Simulation summary

With r²SCAN+D3(BJ), we obtain for ordered In0.5Ga0.5S0.25Se0.75 (Cm) an enthalpy of formation of -0.67 eV atom⁻¹.
Calculations on YLuSe2F2 (R-3m) with PET-MAD-S 1.6 (machine-learned potential) yield an enthalpy of formation of -3.17 eV atom⁻¹.
With DFT (PBEsol), we obtain for Mn3Fe3SbP2 (P-6) an enthalpy of formation of -0.39 eV atom⁻¹.
With vdW-DF-C09, we obtain for NaSc3HgSbAs3 (R3m) (remark: doubtful: it includes the strain energy of another functional's geometry) an enthalpy of formation of -0.46 eV atom⁻¹.
Calculations on PbSnSe2 (R-3m) with revTPSS (remark: doubtful: it includes the strain energy of another functional's geometry) yield an enthalpy of formation of -0.53 eV atom⁻¹.
With SevenNet-l3i5 (machine-learned potential), we obtain for ordered Ge0.5Si0.5O2 (C2) an enthalpy of formation of -2.19 eV atom⁻¹.
With MACE-MPA-0+D3(BJ) (machine-learned potential), we obtain for NaLaHf2O6 (I-42m) an enthalpy of formation of -3.50 eV atom⁻¹.
Calculations on TiVSiGe (Pmm2) with r2SCAN meta-GGA yield an enthalpy of formation of -0.33 eV atom⁻¹.